formula, space group, case, theory, remark, ΔEf [eV]
Au₃AgZn₄, "R3̄m, no. 166", "V_Au⁰ (14-fold site), 32-atom cell, from the pure elements", WC, doubtful: it includes the strain energy of another functional's geometry, 1.6